β-CrO(OH) (Pmn2_1)
functional: r2SCAN+U
current spin polarization along the optimal direction: 0.00 %
max. AM spin splitting: 0.00 eV
average AM spin splitting: 0.000 eV
energy by which the lowest altermagnetic ordering is favored over its best non-AM competitor: -19.1 meV per magnetic atom

Co1 O4 Te1 (I4_1md)
functional: r2SCAN+U
remark: not an altermagnet
current spin polarization along the optimal direction: 0.00 %
max. AM spin splitting: 0.00 eV
average AM spin splitting: 0.000 eV

Ca1 Mn1 O6 Y1 Zr1 (Cc)
functional: DFT-r2SCAN
remark: not an altermagnet
current spin polarization along the optimal direction: 0.00 %
max. AM spin splitting: 0.00 eV
average AM spin splitting: 0.000 eV

Mn2 O6 Zr1 (P4_2/mnm)
functional: DFT-r2SCAN
remark: not an altermagnet
current spin polarization along the optimal direction: 0.00 %
max. AM spin splitting: 0.00 eV
average AM spin splitting: 0.000 eV

Ca1 Ge1 Mn1 O5 (C2/c)
functional: DFT-r2SCAN
remark: not an altermagnet
current spin polarization along the optimal direction: 0.00 %
max. AM spin splitting: 0.00 eV
average AM spin splitting: 0.000 eV

F3 Mn1 (C2/c)
functional: r2SCAN+U
current spin polarization along the optimal direction: 0.00 %
max. AM spin splitting: 0.00 eV
average AM spin splitting: 0.000 eV
energy by which the lowest altermagnetic ordering is favored over its best non-AM competitor: -57.6 meV per magnetic atom

Co3 W1 (P-6m2)
functional: DFT-r2SCAN
remark: not an altermagnet
current spin polarization along the optimal direction: 0.00 %
max. AM spin splitting: 0.00 eV
average AM spin splitting: 0.000 eV

Cr3Nb2WO12 (I41md)
functional: r2SCAN+U
current spin polarization along the optimal direction: 0.00 %
max. AM spin splitting: 0.00 eV
average AM spin splitting: 0.000 eV
energy by which the lowest altermagnetic ordering is favored over its best non-AM competitor: -8.4 meV per magnetic atom

Cu1 O1 (P4_2/m)
functional: r2SCAN+U
remark: not an altermagnet
current spin polarization along the optimal direction: 0.00 %
max. AM spin splitting: 0.00 eV
average AM spin splitting: 0.000 eV

Co2 Fe1 Ga4 (P4/mmm)
functional: DFT-r2SCAN
remark: not an altermagnet
current spin polarization along the optimal direction: 0.00 %
max. AM spin splitting: 0.00 eV
average AM spin splitting: 0.000 eV

Ag1 F1 O1 (P-1)
functional: DFT-r2SCAN
remark: not an altermagnet
current spin polarization along the optimal direction: 0.00 %
max. AM spin splitting: 0.00 eV
average AM spin splitting: 0.000 eV

Fe11 O16 (P2/m)
functional: r2SCAN+U
remark: not an altermagnet
current spin polarization along the optimal direction: 0.00 %
max. AM spin splitting: 0.00 eV
average AM spin splitting: 0.000 eV

Co1 Mn1 Nb1 (Imma)
functional: DFT-r2SCAN
current spin polarization along the optimal direction: 11 %
max. AM spin splitting: 0.69 eV
average AM spin splitting: 0.151 eV
energy by which the lowest altermagnetic ordering is favored over its best non-AM competitor: 4.5 meV per magnetic atom

Bi1 O4 Ru1 (P2_1/c)
functional: DFT-r2SCAN
remark: not an altermagnet
current spin polarization along the optimal direction: 0.00 %
max. AM spin splitting: 0.00 eV
average AM spin splitting: 0.000 eV

Cu1 F2 Mn1 O4 Te1 (Pna2_1)
functional: r2SCAN+U
remark: not an altermagnet
current spin polarization along the optimal direction: 0.00 %
max. AM spin splitting: 0.00 eV
average AM spin splitting: 0.000 eV

Cu1 F1 Mn1 O5 W1 (Pna2_1)
functional: r2SCAN+U
remark: not an altermagnet
current spin polarization along the optimal direction: 0.00 %
max. AM spin splitting: 0.00 eV
average AM spin splitting: 0.000 eV